{"formula": "Si0.5Ge0.5(100)-p(2×2) buckled dimers + 13.1 O/nm² (adsorbed on the bare surface)", "case": "surface area of 1.23 nm² per cell", "xc": "r2SCAN+rVV10", "remark": "a rebuilt layer, which a real surface needn't reach; from a provisional projection; one random arrangement of the alloy", "average back-bond ICOHP to Ge before surface modification (bonds that stay intact, surface Ge that receives 1 added O) [eV]": -4.64, "average back-bond ICOHP to Ge after surface modification (unbroken bonds, surface Ge with 1 added O) [eV]": -4.81}
{"formula": "Ge(111):Cl (1 ML Cl on the top Ge atoms) after adsorption of 7.2 O per nm²", "case": "surface area of 1.25 nm² per cell", "xc": "r2SCAN+rVV10", "remark": "a rebuilt layer, which a real surface needn't reach; from a provisional projection", "average back-bond ICOHP to Ge before surface modification (bonds that stay intact, surface Ge that receives 1 added O) [eV]": -5.23, "average back-bond ICOHP to Ge after surface modification (unbroken bonds, surface Ge with 1 added O) [eV]": -5.37}